{"formula": "monoclinic gallium(III) oxide", "case": "Li_Ga defect, charge +1, spin 3/2, on the Ga site with 4 O at a mean 1.84 Å, about Cs symmetry, nucleus: O with 1 Li at 1.93 Å and 2 Ga at 2.03 Å, with the most spin", "xc": "HSE06", "remark": "the ground state is unsure", "isotropic ¹⁷O hyperfine coupling a [MHz]": -16.5, "axial ¹⁷O hyperfine coupling b (A∥ = a + 2b) [MHz]": -44.7, "quadrupole coupling eQVzz/h of ¹⁷O [MHz]": -14.8, "field-gradient asymmetry η": 0.18, "net spin on the atom (in its Voronoi cell) [electrons]": 0.929, "net s spin on the atom (in its PAW sphere) [electrons]": 0.013}
{"formula": "rutile (titanium dioxide)", "case": "Rh_Ti defect, charge +1, spin 1, about Cs symmetry, nucleus: Rh with 6 O at 1.82 to 1.99 Å, part of the defect and with the most spin", "xc": "PBEsol on HSE06 geometries", "net spin on the atom (in its Voronoi cell) [electrons]": 0.922}